Li6YLuAs4 in C2/m, monoclinic was studied in DFT-HSE06, where its average bond length from Y to its 6 closest atoms equals 2.957 Å and its average bond length from Lu to its 6 closest atoms equals 2.938 Å.